| Crystal | System | Theory | Remark | ¹⁷O NMR quadrupolar coupling parameter C_Q [MHz] |
|---|---|---|---|---|
| reduced-density amorphous InGaZnO4 (ρ = 4.75 g cm⁻³) | O atom (bonded to 1 In, 1 Ga and 1 Zn; 2.64 Å from the defect) at an O vacancy (charge 0; the missing O was bonded to 2 In and 1 Ga; nearest metals Ga at 1.9 Å, In at 1.9 Å, In at 2.4 Å, Zn at 3.3 Å and Zn at 3.4 Å) | LAK on r²SCAN geometries | such values missed their lab check; a learned potential made the glass; the structure isn't a minimum in HSE06 | 4.44 |